{"formula": "tetragonal TaZnN₂", "sg": "P4/mmm", "xc": "TPSS", "DOS within ~0.2 eV of E_F [states/eV per atom]": 0.202, "average v_F [10⁵ m/s]": 8.302}
{"formula": "cubic InPdPtY", "sg": "F-43m", "xc": "HSE06 hybrid DFT", "DOS within ~0.2 eV of E_F [states/eV per atom]": 0.399, "average v_F [10⁵ m/s]": 8.370, "arithmetic mean of the Voigt and Reuss shear moduli [GPa]": 31.99, "Young's modulus E in the Hill approximation [GPa]": 88.15, "C11 [GPa]": 152.3, "C12 [GPa]": 104.1}
{"formula": "cubic AgNi₄Sc", "sg": "F-43m", "case": "keeping the NdNi₄Ag lattice", "xc": "OFR2", "DOS within ~0.2 eV of E_F [states/eV per atom]": 1.175}
{"formula": "tetragonal MnCrCaP₂", "sg": "I-4m2", "case": "+3% (100) biaxial strain", "xc": "SCAN+rVV10", "DOS within ~0.2 eV of E_F [states/eV per atom]": 0.482, "DOS spin polarization near E_F [%]": -30.67, "maximum local spin moment [μB]": 2.242}
{"formula": "tetragonal GaAs", "sg": "I4mm", "xc": "r2SCAN meta-GGA", "DOS within ~0.2 eV of E_F [states/eV per atom]": 0.378, "average v_F [10⁵ m/s]": 8.626, "polarization-averaged intraband plasma energy [eV]": 6.623, "bare in-plane plasma frequency ω_p,ab [eV]": 7.780, "ω_p ∥ c [eV]": 3.245, "directionally averaged resistivity–mean free path product [10⁻¹⁶ Ω m²]": 11.44}
{"formula": "alpha-Ta₂C", "case": "-0.8% (11-20) biaxial strain", "xc": "GGA-PBEsol", "DOS within ~0.2 eV of E_F [states/eV per atom]": 0.242, "elastic strain energy [meV per atom]": 3.147, "half-trace of the in-plane stress tensor (compression negative) [GPa]": -4.653}
{"formula": "trigonal Ga₂SrH₂", "sg": "P-3m1", "xc": "DFT-LDA", "DOS within ~0.2 eV of E_F [states/eV per atom]": 0.048}
{"formula": "cubic InPdPtSc", "sg": "F-43m", "xc": "WC", "DOS within ~0.2 eV of E_F [states/eV per atom]": 0.480, "average v_F [10⁵ m/s]": 6.635}
{"formula": "rhombohedral Cu₃PtTa₂", "sg": "R-3m", "xc": "r2SCAN meta-GGA", "DOS within ~0.2 eV of E_F [states/eV per atom]": 0.964}
{"formula": "tetragonal CuPtTi₄", "sg": "P4/mmm", "xc": "r²SCAN+SOC", "DOS within ~0.2 eV of E_F [states/eV per atom]": 0.654}
{"formula": "tetragonal Ga₆NbTi", "sg": "P4/mmm", "case": "keeping the TiNbAl₆ lattice", "xc": "r²SCAN+rVV10", "DOS within ~0.2 eV of E_F [states/eV per atom]": 0.243}
{"formula": "Si3C", "sg": "Imm2", "case": "-1.5% biaxial strain in the (001) plane", "xc": "DFT-LDA", "DOS within ~0.2 eV of E_F [states/eV per atom]": 0.182, "elastic strain energy [meV per atom]": 4.236, "half-trace of the in-plane stress tensor (compression negative) [GPa]": -3.120}
{"formula": "A15 PtNb₃", "xc": "GGA-PBEsol", "DOS within ~0.2 eV of E_F [states/eV per atom]": 1.266, "arithmetic mean of the Voigt and Reuss shear moduli [GPa]": 89.26, "Young's modulus E in the Hill approximation [GPa]": 236.5, "C11 [GPa]": 410.4, "C12 [GPa]": 131.8, "C44 [GPa]": 65.74}
{"formula": "NbC", "sg": "Cmcm", "xc": "r²SCAN+SOC", "DOS within ~0.2 eV of E_F [states/eV per atom]": 0.346, "average v_F [10⁵ m/s]": 5.729}
{"formula": "SnSi2", "sg": "Imma", "case": "-2.25% biaxial strain in the (001) plane", "xc": "MS-B86bl", "DOS within ~0.2 eV of E_F [states/eV per atom]": 0.135}
{"formula": "tetragonal SnCuHf₂", "sg": "P4/mmm", "xc": "GGA-PBEsol", "DOS within ~0.2 eV of E_F [states/eV per atom]": 0.787, "average v_F [10⁵ m/s]": 3.743, "arithmetic mean of the Voigt and Reuss shear moduli [GPa]": 47.75, "Young's modulus E in the Hill approximation [GPa]": 127.0, "C11 [GPa]": 161.3, "C12 [GPa]": 95.03}
{"formula": "cubic NiMoTi₂", "sg": "Fm-3m", "case": "keeping the Ti₂MoAl lattice", "xc": "LAK", "DOS within ~0.2 eV of E_F [states/eV per atom]": 0.454, "average v_F [10⁵ m/s]": 3.650, "DOS spin polarization near E_F [%]": 37.81, "maximum local spin moment [μB]": 0.674}
{"formula": "orthorhombic ordered Ta₀.₅Nb₀.₅MoP₂", "sg": "Amm2", "xc": "DFT-LDA", "DOS within ~0.2 eV of E_F [states/eV per atom]": 0.464}
{"formula": "ZrHfAg", "sg": "P4/nmm", "case": "on the lattice of ZrTaAg", "xc": "r2SCAN meta-GGA", "DOS within ~0.2 eV of E_F [states/eV per atom]": 1.171, "polarization-averaged intraband plasma energy [eV]": 4.994, "bare in-plane plasma frequency ω_p,ab [eV]": 5.591, "ω_p ∥ c [eV]": 3.508, "directionally averaged resistivity–mean free path product [10⁻¹⁶ Ω m²]": 7.956, "ρ_0λ within the basal plane [10⁻¹⁶ Ω m²]": 6.259}
{"formula": "hexagonal Ag₅Ba", "sg": "P6/mmm", "xc": "r²SCAN+SOC", "DOS within ~0.2 eV of E_F [states/eV per atom]": 0.508}
{"formula": "trigonal In₂BP₂Sb", "sg": "P3m1", "xc": "vdW-DF-cx", "remark": "doubtful", "DOS within ~0.2 eV of E_F [states/eV per atom]": 0.203}
{"formula": "tetragonal ordered Hf₀.₅Ti₁.₅Ge", "sg": "I4mm", "xc": "WC", "DOS within ~0.2 eV of E_F [states/eV per atom]": 0.961}
{"formula": "WC-type ZrSe", "sg": "P-6m2", "xc": "PBEsol+SOC", "DOS within ~0.2 eV of E_F [states/eV per atom]": 0.111}
{"formula": "orthorhombic InZn₃Zr₂", "sg": "Pmm2", "xc": "AM05", "DOS within ~0.2 eV of E_F [states/eV per atom]": 0.539}
{"formula": "hexagonal Nb₂CSi", "sg": "P6₃/mmc", "xc": "r2SCAN meta-GGA", "DOS within ~0.2 eV of E_F [states/eV per atom]": 0.325}
{"formula": "cubic Mn₈CN", "sg": "Fm-3m", "xc": "DFT-LDA", "DOS within ~0.2 eV of E_F [states/eV per atom]": 1.370, "DOS spin polarization near E_F [%]": 12.28, "maximum local spin moment [μB]": 3.186}
{"formula": "orthorhombic RuWV₄", "sg": "Cmmm", "case": "-3% (001) biaxial strain", "xc": "HSE06 hybrid DFT", "DOS within ~0.2 eV of E_F [states/eV per atom]": 0.388, "elastic strain energy [meV per atom]": 34.41, "half-trace of the in-plane stress tensor (compression negative) [GPa]": -14.14}
{"formula": "trigonal Ti₃S₂Se₄", "sg": "P3m1", "case": "-1% (0001) biaxial strain", "xc": "BEEF-vdW", "DOS within ~0.2 eV of E_F [states/eV per atom]": 0.300, "elastic strain energy [meV per atom]": 2.083, "half-trace of the in-plane stress tensor (compression negative) [GPa]": -1.249}
{"formula": "cubic Zn₂PtHf", "sg": "Fm-3m", "xc": "DFT-LDA", "DOS within ~0.2 eV of E_F [states/eV per atom]": 0.384, "average v_F [10⁵ m/s]": 4.215}
{"formula": "IrPt4", "sg": "I4/m", "xc": "GGA-PBEsol", "DOS within ~0.2 eV of E_F [states/eV per atom]": 1.522, "arithmetic mean of the Voigt and Reuss shear moduli [GPa]": 101.5, "Young's modulus E in the Hill approximation [GPa]": 274.3, "C11 [GPa]": 429.4, "C12 [GPa]": 239.2, "C13 [GPa]": 252.6}
{"formula": "rhombohedral AuAg₃Ca₂", "sg": "R-3m", "case": "keeping the Ca₂Pd₃Au lattice", "xc": "r2SCAN meta-GGA", "DOS within ~0.2 eV of E_F [states/eV per atom]": 0.561}
{"formula": "NbSe2", "sg": "P63/mmc", "xc": "SCAN+rVV10", "DOS within ~0.2 eV of E_F [states/eV per atom]": 0.582}